When a loss peak (mostly the O-H stretch of weakly hydrogen-bonded OH bonded to Si) in the infrared difference spectrum (after less before, reacting groups only, field normal to the surface, 20 cm-1 line width) of the step Zr-O-H* + HfCl4 → Zr-O-HfCl3* + HCl (earlier: ZrCl4 binds at O-H and loses Cl as HCl, then H2O replaces the grafted group's Cl with OH, releasing HCl (three times)) on OH-terminated α-cristobalite SiO2(101) with 4.9 single Si-OH groups per nm² (1.6 nm² cell) is calculated with r2SCAN+rVV10 (remark: not checked against measurements; the product may have lower forms), the I_IR lost per cell (one line of equal height) is 3.8 km/mol.